formula  case  theory  remark  quadrupole coupling C_Q of ¹⁷O [MHz]
InGaZnO₄ in a low-density amorphous state at 4.75 g/cm³  O atom (bonded to 2 In and 1 Ga; to 3 In and 1 Ga without the defect; 3.37 Å from the defect) at an O vacancy (charge 0; the missing O was bonded to 2 In, 1 Ga and 1 Zn; nearest metals Zn at 1.8 Å, Ga at 1.9 Å, In at 2.6 Å, In at 2.6 Å and Ga at 3.3 Å)  HSE06 on r2SCAN geometries  such values missed their lab check; a learned potential made the glass  2.21